We ran r2SCAN+U on Cr(SO4)F (space group C2/c, monoclinic) and found that its magnetic moment per atom is 0.00 Bohr magnetons per atom. When Sr26ScO27 (space group Fm-3m, cubic) is calculated with r2SCAN, the magnetic moment per atom is 0.00 Bohr magnetons per atom. When ordered In0.875Al0.125AsS4 (space group I-4, tetragonal) is calculated with HSEsol, the magnetic moment per atom is 0.00 Bohr magnetons per atom. When ZnGa3ON3 (space group P1) is calculated with r2SCAN+rVV10, the magnetic moment per atom is 0.00 Bohr magnetons per atom. We ran HSE06 on Ba3Nb4O12 (space group Im-3m, cubic) and found that its magnetic moment per atom is 0.03 Bohr magnetons per atom. We ran HSEsol on Sn3GeO5 (space group P21, monoclinic) and found that its magnetic moment per atom is 0.00 Bohr magnetons per atom. When La2BiTe (space group R-3m, rhombohedral) is calculated with r2SCAN, the magnetic moment per atom is 0.00 Bohr magnetons per atom. When ordered Mg0.5Cd0.25Zn0.25O (space group I-42m, tetragonal) is calculated with r2SCAN, the magnetic moment per atom is 0.00 Bohr magnetons per atom. When As5Se8 (space group F-43m) is calculated with r2SCAN+rVV10, the magnetic moment per atom is 0.00 Bohr magnetons per atom. We ran r2SCAN+rVV10 on In2TeS4 (space group Pnna, orthorhombic) and found that its magnetic moment per atom is 0.00 Bohr magnetons per atom. We ran r2SCAN on ordered Mg0.25Cd0.75S (space group Pmn21, orthorhombic) and found that its magnetic moment per atom is 0.00 Bohr magnetons per atom. When Li4MgAl (space group Immm) is calculated with r2SCAN+rVV10, the magnetic moment per atom is 0.00 Bohr magnetons per atom. We ran LDA on V5SiC2 (space group I4/mcm, tetragonal) and found that its magnetic moment per atom is 0.00 Bohr magnetons per atom. We ran r2SCAN on Sr2AlO3F (space group P4/nmm) and found that its magnetic moment per atom is 0.00 Bohr magnetons per atom. When FeBeB (space group Pnma, orthorhombic) is calculated with r2SCAN, the magnetic moment per atom is 0.00 Bohr magnetons per atom. When AgHg2F3 (space group C2/m, monoclinic) is calculated with r2SCAN+D4, the magnetic moment per atom is 0.00 Bohr magnetons per atom. We ran r2SCAN+rVV10 on BiP5 (space group Cmc21, orthorhombic) and found that its magnetic moment per atom is 0.00 Bohr magnetons per atom. We ran r2SCAN on cobalt carbodiimide (space group P63/mmc, hexagonal) and found that its magnetic moment per atom is 0.00 Bohr magnetons per atom. We ran r2SCAN on europium (space group Cmme, orthorhombic) and found that its magnetic moment per atom is 0.00 Bohr magnetons per atom. When Sr23MgNb4O32 (space group Cm, monoclinic) is calculated with r2SCAN, the magnetic moment per atom is 0.00 Bohr magnetons per atom. We ran r2SCAN on Sr3CdO (space group P4/mmm, tetragonal) and found that its magnetic moment per atom is 0.00 Bohr magnetons per atom. When ordered Mg0.25Hg0.25Zn0.5Se (space group I-42m, tetragonal) is calculated with HSE06, the magnetic moment per atom is 0.00 Bohr magnetons per atom. We ran r2SCAN+rVV10 on CaTlBi2 (space group P4/mmm, tetragonal) and found that its magnetic moment per atom is 0.00 Bohr magnetons per atom. When MgPdGa (space group Pnma) is calculated with r2SCAN, the magnetic moment per atom is 0.00 Bohr magnetons per atom.